Calculated properties

formula, symmetry, system, method, remark, result
clean Cu(100), -, "In atom (in CH3In; bonded to C, and to 4 Cu of the surface) of reacted InMe3 (split into CH3In (on Cu) and 2 × CH3 (on Cu)), θ = 0.99 nm⁻²", r²SCAN ΔSCF on r²SCAN+rVV10 geometries, "its lab check passed, but had no case like this; its calibration, in a metal, may not carry over; other products may be lower", "core-level In 3d5/2 binding energy (from the Fermi level, calibrated to one measured line) 444.14 eV"
non-crystalline Ga2O3, -, "O atom (neighbours Ga at 1.82 Å (which has 4 O), Ga at 1.85 Å (3 O), Ga at 2.18 Å (5 O); 2.17 Å from the defect) at an O vacancy with one H 3.4 Å away (charge 0; as H on metal; the missing O was bonded to 3 Ga; the metals nearest to the vacant site are Ga at 2.2 Å, Ga at 2.4 Å, Ga at 2.6 Å, Ga at 3.1 Å and Ga at 3.3 Å)", r2SCAN, a learned potential made the glass; this form is never the stable one in HSE06, net s spin on the atom (in its PAW sphere) 0.005 electrons; net p spin on the atom (in its PAW sphere) 0.051 electrons
glassy HfSiO4, -, "reaction Hf-O + H2S → Hf-SH + H-O of one molecule with one Hf-O bond, attack on Hf bonded to 6 O, cleaving one typical 2.02 Å bond to O that links 3 Hf, at 113° and 147° to that bond", r²SCAN+rVV10, this method missed its lab check on reaction energies; a learned potential made the glass; other bonds change too; the search is unsure in glasses with a metal; the attacked bond doesn't fully break; includes a lasting rearrangement of the glass, "free energy of reaction (each gas at 1 bar, 25 °C) 1.34 eV; free energy of reaction (each gas at 1 bar, 400 °C) 2.01 eV; free energy of reaction (each gas at 1 bar, 900 °C) 2.87 eV"
the reaction AlH(CH3)Cl* → Al(CH3)Cl* + H* on Al/Ru-terminated RuAl(110), -, -, optB88-vdW//rev-vdW-DF2, the same calculation in rev-vdW-DF2 missed its lab check, activation barrier from the adsorbed reactant 0.06 eV; energy of the transition state relative to the gas-phase reactant -2.77 eV
niobium monophosphide (NbP), I41md, "self-supporting film (orientation (100), thickness 0.67 nm), 4 atomic planes, ordered array of 2.6 O adatoms per nm² on the upper surface, at 300 K, current flow in the [001] direction", r2SCAN, "not checked against measurements; magnetic here, unlike the bulk, perhaps spuriously; functionals differ widely on its moments", ballistic conductance per width 2.04 G₀/nm; ballistic conductance per cross-sectional area 0.236 ×10¹⁵ S/m²; ratio to the bulk's ballistic conductance per area 9.31; ratio to the bulk's conductivity (at the same constant relaxation time) 7.98; share of the ballistic conductance in the majority spin channel 54 %; ratio to the clean film's ballistic conductance (along the same crystal direction) 0.853
"aqueous oxidation of the SiF-Si back bond at a corner site of an H-capped Si10 cluster modelling silicon (111), by H2O2 with NH3", -, stepwise oxidation by 1 molar preassociated etchant with 3 added explicit waters, ωB97M-V/SMD//B3LYP-D4, this method missed its lab check, "electronic energy of the reactant complex relative to the separated reactants -28.5 kJ/mol; electronic energy of the first transition state relative to the separated reactants (Si-O forms and H transfer) -8.4 kJ/mol; electronic energy of the intermediate relative to the separated reactants (adduct) -46.7 kJ/mol; electronic energy of the second transition state relative to the separated reactants (Si-O forms, Si-Si breaks, O-O breaks and H transfer) -28.7 kJ/mol; electronic energy of the product complex relative to the separated reactants -567.0 kJ/mol"
bare rutile SnO2(110), -, "ordered monolayer of the carboxylic acid C13H10O2 (R-COOH → RCOO* + H*, R = biphenyl-4-yl, H* on a surface anion), 2.33 molecules per nm², 1 per cell", rev-vdW-DF2, not checked against measurements; sensitive to the slab's thickness, "reaction energy per molecule (from the uncoated surface and the gas, negative if favourable) -2.90 eV; reaction energy per area (from the uncoated surface and the gas, negative if favourable) -6.8 eV/nm²"
"a-Si2N2O slab carrying 1.7 NH2, 3.4 OH and 3.4 NH per nm² of surface", -, "etch step (*NH)2(*O)Si(OH) + HF(g) → (*NH)2(*O)SiF + H2O(g) (HF replacing OH), Si site, starting coordination 2 O (1.62, 1.66 Å) + 2 N (1.70, 1.73 Å), rupture of the 1.62 Å bond, lateral cell area 1.18 nm²", RPBE//r²SCAN+rVV10, "r2SCAN+rVV10 missed its lab check on barriers; its edge-sharing tetrahedra may be unusually reactive; one patch of a glass that a learned potential made; one site of one small amorphous model; the surface is metastable, as it has a lower form", activation barrier (from the adsorbed state) 1.58 eV
gas-phase dissociation Mg(NH2)(NHtBu)⁻ → Mg(NHtBu)⁻ + NH2, -, -, ωB97M-V//ωB97X-D3(BJ), not checked against measurements, dissociation energy at 0 K 2.68 eV
amorphous Ga-Zn mixed oxide with a molar Ga-to-Zn ratio of 2:1, -, "O atom (bonded to 3 Ga; 3.48 Å from the defect) at an O vacancy (charge +2; the missing O was bonded to 2 Ga and 1 Zn; nearest metals Ga at 2.0 Å, Ga at 2.3 Å, Zn at 2.5 Å, Ga at 3.1 Å and Ga at 3.4 Å)", HSE06 on r²SCAN geometries, such values missed their lab check; a learned potential made the glass; includes a lasting rearrangement of the glass, quadrupole coupling C_Q of ¹⁷O 5.44 MHz
interstitial Si near the interface of SiO2 on Si(001) (model 3), -, "2.3 Å into the amorphous SiO2 from interface 1, bonded to 2 O + 2 Si at charge +2, bonded to 3 Si at charge -2", HISS, one site in one model; shallow levels aren't counted; includes a wider rearrangement of the stack; the defect moves or rebonds away from this site, stable charge across the gap of Si 0.00 e
"bond-cleaving attack of HF, accompanied by H3PO4, on the Si–N bond of the Si3N4 cluster model Si(NHSiH3)(NH2)2-NH2 in water", -, "associative mechanism, 3 additional explicit waters, preformed etchant complex at 1 mol/L", ωB97M-V/SMD//B3LYP-D4, this method missed its lab check, "Gibbs energy of the fourth transition state relative to the separated reactants (Si-O breaks and H transfer, 25 °C) -29.1 kJ/mol; Gibbs energy of the fourth intermediate relative to the separated reactants (adduct, 25 °C) -88.1 kJ/mol; Gibbs energy of the fifth transition state relative to the separated reactants (Si-N breaks, 25 °C) -54.7 kJ/mol; Gibbs energy of the product complex relative to the separated reactants (25 °C) -127.8 kJ/mol"
monoclinic zirconium(IV) oxide, -, "Sc_Zr–Ta_Zr complex, charge -1, spin 1/2, about C1 symmetry, nucleus: O with 1 Ta at 2.17 Å and 3 Zr at 2.17 to 2.28 Å, 2.17 Å from the atom with the most spin", PBEsol on HSE06 geometries, -, isotropic ¹⁷O hyperfine coupling a 1.68 MHz; axial ¹⁷O hyperfine coupling b (A∥ = a + 2b) -2.92 MHz; quadrupole coupling eQVzz/h of ¹⁷O -1.05 MHz; net spin on the atom (in its Voronoi cell) 0.032 electrons
clean Ta(110), -, "Cl atom (in Cl4W; bonded to W, and to 3 Ta of the surface; one of 4 alike) of the adsorbed product of the step WCl5 → WCl4* + Cl*, θ = 0.81 nm⁻²", r²SCAN+rVV10, the product may have lower forms, bond length Cl-W 2.49 Å; shortest bond length Cl-Ta (to the surface) 2.63 Å; longest bond length Cl-Ta (to the surface) 2.80 Å; height above the adsorbate-free surface's top heavy atom 2.1 Å
amorphous Ga-Zn mixed oxide with a molar Ga-to-Zn ratio of 1:5, -, "Ga atom (bonded to 4 O; 3.70 Å from the defect) at an O vacancy holding two H (charge 0; as two H on metals; the missing O was bonded to 4 Zn; nearest metals Zn at 1.6 Å, Zn at 2.1 Å, Zn at 2.1 Å, Zn at 2.7 Å and Zn at 3.5 Å)", HSE06 on r²SCAN geometries, such values missed their lab check; a learned potential made the glass; includes a lasting rearrangement of the glass, quadrupole coupling C_Q of ⁷¹Ga 8.9 MHz
SiHI2 adsorbed on Si-terminated C54-TiSi2(111) precovered with 10.3 CH3 per nm², -, 1.36 nm² cell, rev-vdW-DF2, "the surface itself rearranges; includes a transfer of charge that depends on the cell, and is probably overstated; the layer has a lower arrangement that the search missed; may include a further rebuilding of the surface", longest I-Si bond length within the adsorbate 2.62 Å; Si-H bond length within the adsorbate 1.52 Å
chlorine-passivated Si(100)-2×1 surface with one chlorine atom on each dimer atom, -, "etch step (*Si)2(*SiCl)SiCl + Cl2(g) → (*Si)2SiCl2 + *SiCl2 (Cl2 breaking the Si-Si dimer bond; biaxially strained by +2%), supercell cross-section 1.23 nm²", r²SCAN+rVV10, "its k-points omit Γ, so the gap may be too wide", "highest occupied level of the slab (before the step, relative to vacuum) -6.37 eV; lowest unoccupied level of the slab (before the step, relative to vacuum) -4.91 eV"
reconstructed bare monoclinic HfO2(001) with O then replaced by S at 8.5 per nm², -, "recoil ejection of HfS from the surface, outward normal kick, whole HfS moiety with shared ligands, anchored by 2 Hf-O, 3 Hf-S and 1 S-Hf bonds, Hf 1.38 Å below the highest atom, 1.06 nm² cell, 0 K", r2SCAN, -, mean length of its Hf-O bonds to the surface (before the kick) 2.17 Å; mean length of its Hf-S bonds to the surface (before the kick) 2.54 Å; length of its S-Hf bond to the surface (before the kick) 2.41 Å; Hf-S bond length within the group (before the kick) 2.40 Å; total Bader charge of the group (before the kick) 1.25 e; Bader charge of the kicked Hf (before the kick) 2.27 e
"elementary step AlH(CH3)2* → Al(CH3)2* + H* on NiAl(110) (Al/Ni termination, CH2CHCH2 precoverage 3.2 nm⁻²)", -, cell cross-section 0.94 nm^2, harmonic transition-state theory on RPBE//rev-vdW-DF2, -, "log10 of the forward rate constant in s⁻¹ (200 °C) 10.9; log10 of the forward rate constant in s⁻¹ (300 °C) 11.3; log10 of the forward rate constant in s⁻¹ (400 °C) 11.6; log10 of the reaction probability per collision from the gas (300 °C, if the layer doesn't block it) -4.4"
amorphous In-Ga mixed oxide with a molar In-to-Ga ratio of 1:5, -, "O atom (bonded to 3 Ga; 2.81 Å from the defect) at interstitial H (charge -1; as H on metal; nearest metals Ga at 1.5 Å, In at 2.3 Å, Ga at 2.3 Å, Ga at 3.5 Å and Ga at 3.5 Å)", r2SCAN, such values missed their lab check; a learned potential made the glass; usually not the lowest form at this charge; includes a lasting rearrangement of the glass, quadrupole coupling C_Q of ¹⁷O 5.83 MHz; field-gradient asymmetry η 0.39
glassy TiSi2O6, -, "reaction Ti-O + NH3 → Ti-NH2 + H-O of one molecule with one Ti-O bond, for one 1.93 Å Ti–O linkage taken as typical, its attacked Ti having 5 bonds to O and its outgoing O bridging 3 Ti at 92° and 128° to the linkage, computed at the transition state", r²SCAN+rVV10, a learned potential made the glass; other bonds change too, Bader charge of the attacked Ti 2.25 e; Bader charge of the leaving O -1.24 e; Bader charge of the molecule's N -1.37 e; Bader charge of the transferred H 0.65 e
gaseous Rh(CH2CHCHCH2)(CH3S), -, -, ωB97X-D3(BJ), -, dipole moment 3.30 D
amorphous SiOCN with 11% H (modelled as Si40O40N18C10H14), -, "reaction Si-O + HCl → Si-Cl + H-O of one molecule with one Si-O bond, at one 1.62 Å bond picked for a low transition state, with the attacked Si bonded to 3 O and 1 N, and the leaving O to 2 Si at an angle of 111° to the bond", PBE0-D3(BJ) on r²SCAN+rVV10 geometries, not checked against measurements; the glass is a bond-switching model, energy of the molecule beside the bond before it reacts (relative to the free gas and the empty glass) -0.45 eV
reaction Al(CH3)2(Cp)* → Al(CH3)2* + (Cp)* on Al-terminated Ni2Al3(10-11), -, -, harmonic transition-state theory on rev-vdW-DF2, "this method missed its lab check on barriers; an adsorbate's ring lies on the surface, and has nearly left its metal", log10 of the forward rate constant in s⁻¹ (200 °C) 13.0; log10 of the forward rate constant in s⁻¹ (300 °C) 13.1; log10 of the forward rate constant in s⁻¹ (400 °C) 13.1
3C-carborundum, F-43m, "Mn_Si defect, 3C polytype, charge -1, spin 2, about Cs symmetry, nucleus: C with 3 Si at 1.82 to 1.85 Å and 1 Mn at 2.02 Å, 2.02 Å from the atom with the most spin", DD-PBE0 on HSE06 geometries, -, isotropic ¹³C hyperfine coupling a -8.01 MHz; axial ¹³C hyperfine coupling b (A∥ = a + 2b) -1.19 MHz; net spin on the atom (in its Voronoi cell) 0.007 electrons
silicon-rich amorphous SiN:H containing 13 at.% hydrogen (modeled as Si52N56H16), -, "reaction Si-Si + NH3 → Si-NH2 + H-Si of one molecule with one Si-Si bond, one typical bond, r = 2.34 Å, attacked Si with CN_N = 3 and CN_Si = 1, leaving Si with CN_N = 2 and CN_Si = 2, leaving-atom angles to the bond 98°/118°/121°", transition-state theory on r²SCAN+rVV10, not checked against measurements; the glass is a bond-switching model; other bonds change too; may be several orders of magnitude too high; leaves out any barrier to the bond's final parting; no tunnelling or back reaction, "log10 of the rate per bond in s⁻¹ (in equilibrium with the gas at 1 bar, 25 °C) -34.6"
C2H5 adsorbed on the MeCp-precovered Rh(111) surface (1.9 MeCp/nm²), -, cell cross-section 1.57 nm^2, RPBE//rev-vdW-DF2, the same calculation in rev-vdW-DF2 missed its lab check on clean surfaces; the clean surface's cell may differ in width, change in adsorption energy from the clean surface (positive if weaker) 0.19 eV
α-AlF3(01-12) with one extra AlF3 formula unit, -, "reaction Al* + 3 F* + en(g) → AlF3(en)(g) (en = ethylenediamine) at the added Al atom (originally bonded to 5 F), 1.92 nm^2 surface supercell", RPBE//r²SCAN+rVV10, not checked against measurements, overall reaction energy per atom removed 0.28 eV
gas-phase dissociation LaH(OiPr)2 → LaH(OiPr) + OiPr, -, -, B2GP-PLYP-D3(BJ)//ωB97X-D3(BJ), not checked against measurements, bond dissociation energy at 0 K 4.89 eV
HfS2 (P-3m1) with 4.17% of the Hf sites occupied by Ta (6.2×10²⁰ cm⁻³), -, "bulk, neutral dopants in a periodic supercell, pristine r2SCAN+rVV10 lattice constants, -3m site symmetry, SOC neglected", LAK on r²SCAN+rVV10 geometries, not checked against measurements, calculated band gap of the undoped host 1.620 eV
wurtzite gallium mononitride, -, "Fe_Ga–Ge_Ga complex, charge +1, spin 5/2, about Cs symmetry, nucleus: Ga with 4 N at 1.93 to 1.99 Å, 3.18 Å from the atom with the most spin, mean of 2 alike", DD-PBE0 on HSE06 geometries, the isotropic part lacks core polarization, isotropic ⁶⁹Ga hyperfine coupling a 7.63 MHz; axial ⁶⁹Ga hyperfine coupling b (A∥ = a + 2b) 1.11 MHz
P63mc GaN containing 2.7×10²¹ cm⁻³ of B_Ga substitutional defects (6.25% of Ga sites), -, "periodic dopants in the neutral charge state, lattice vectors of the r2SCAN-relaxed undoped host, spin-orbit effects omitted", HSE06 on r²SCAN geometries, not checked against measurements, "band velocity relative to the undoped band's (corrected for the array's band folding, conduction band, at the level that one electron per dopant would reach) 0.87; spectral weight kept by the unfolded band (conduction band, at the level that one electron per dopant would reach) 74 %; share of the band on B (conduction band, at the level that one electron per dopant would reach) 5.4 %; share of the band on the replaced atom before doping (conduction band, at the level that one electron per dopant would reach) 2.1 %"